{"compound": "Sc2InGaO6", "space_group": "R3", "system": "-3% uniaxial strain along [0001], other dimensions held", "method": "DFT (PBE)", "orientationally averaged effective hole mass (harmonic average) [m₀]": 1.477}
{"compound": "Na5LiF6", "space_group": "C2/m", "system": "-0.5% uniaxial strain along [100]", "method": "DFT (PBEsol)", "remark": "doubtful", "orientationally averaged effective hole mass (harmonic average) [m₀]": 2.449}
{"compound": "Al1 Ga1 O3", "space_group": "#8", "system": "+1.6% (001) biaxial strain", "method": "vdW-DF-C09", "remark": "doubtful", "orientationally averaged effective hole mass (harmonic average) [m₀]": 5.774}
{"compound": "Ga3 In1 Se3 Te1", "space_group": "#156", "system": "-1.6% (0001) biaxial strain", "method": "PBEsol+D3(BJ)", "orientationally averaged effective hole mass (harmonic average) [m₀]": 0.203}
{"compound": "α-cadmium diphosphide", "method": "AM05", "orientationally averaged effective hole mass (harmonic average) [m₀]": 0.545}
{"compound": "ordered GaSe₀.₈₇₅S₀.₁₂₅", "space_group": "#156", "method": "PBE+D3", "orientationally averaged effective hole mass (harmonic average) [m₀]": 0.237}
{"compound": "strontium magnesium tungstate", "space_group": "#124", "method": "DFT (PBEsol)", "remark": "doubtful", "orientationally averaged effective hole mass (harmonic average) [m₀]": 1.369}
{"compound": "W2Mo2S3Te5", "space_group": "Pm", "method": "DFT-LDA", "orientationally averaged effective hole mass (harmonic average) [m₀]": 2.170}
{"compound": "Ge1 O6 Si2", "space_group": "#21", "system": "-1% (100) biaxial strain", "method": "PBE+D3(BJ)", "remark": "doubtful", "orientationally averaged effective hole mass (harmonic average) [m₀]": 2.774}
{"compound": "Br3 Cs2 Ge2 I3", "space_group": "#8", "system": "-3.6% (001) biaxial strain", "method": "GLLB-SC", "orientationally averaged effective hole mass (harmonic average) [m₀]": 0.126}
{"compound": "YScGa2N4", "space_group": "Cm", "method": "DFT-LDA", "remark": "doubtful", "orientationally averaged effective hole mass (harmonic average) [m₀]": 1.337}
{"compound": "Cl2 Cs1 Cu1", "space_group": "#63", "method": "TPSS", "remark": "doubtful", "orientationally averaged effective hole mass (harmonic average) [m₀]": 2.539}